DFT results

GaAl7N8 (space group Cm), Nb substituting for Ga, ordered alloy | r2SCAN with HSE06 band edges | q_max (stable charge states) 2 e | lowest stable charge state q -1 e
bromellite (beryllia), Cr interstitial | HSE (remark: a lower state may be missing; a further charge may be stable; this method missed its lab check) | q_max (stable charge states) 3 e | lowest stable charge state q -4 e
HZO (space group Cmmm), Pt substituting for Zr | HSE (remark: a charge may not be stable) | q_max (stable charge states) 2 e
GaAl3P4 (space group P-43m), Fe substituting for Al, ordered alloy | HSE (remark: this method missed its lab check) | q_max (stable charge states) 0.00 e | lowest stable charge state q -1 e
cristobalite-like germanium diselenide (space group I-42d), Au substituting for Ge | HSE (remark: a further charge may be stable) | q_max (stable charge states) 2 e
α-arsenic(III) telluride, Pb substituting for As, at the 4i position with 3 Te nearest neighbours at 2.67 Å on average | DD-RSH-CAM (remark: a charge may not be stable; a further charge may be stable; this method missed its lab check) | q_max (stable charge states) 1 e | lowest stable charge state q -1 e
Ge4Se3S (space group P-1), Pt substituting for Ge, at the 2i position of the ordered alloy, a site surrounded by 1 S and 2 Se atoms at 2.53 Å on average | r2SCAN+rVV10 with HSE06 band edges (remark: a further charge may be stable) | q_max (stable charge states) 1 e | lowest stable charge state q -2 e
alpha-germanium monoselenide, Pd interstitial | DD-RSH-CAM (remark: a lower state may be missing; a charge may not be stable; a further charge may be stable; this method missed its lab check) | q_max (stable charge states) 2 e
GaAlSb2 (space group P-4m2), Mn substituting for Ga, ordered alloy | DD-RSH-CAM (remark: this method missed its lab check) | q_max (stable charge states) 0.00 e | lowest stable charge state q -1 e
Zn4SeS3 (space group P-43m), P interstitial, ordered alloy | r2SCAN with HSE06 band edges (remark: a lower state may be missing) | q_max (stable charge states) 3 e | lowest stable charge state q -1 e
B-tantalum(V) oxide (space group C2/c), Fe substituting for Ta | HSE (remark: a further charge may be stable; this method missed its lab check) | q_max (stable charge states) 1 e | lowest stable charge state q -3 e
indium(III) nitride, Ca substituting for In | HSE (remark: a further charge may be stable; this method missed its lab check) | q_max (stable charge states) 0.00 e | lowest stable charge state q -1 e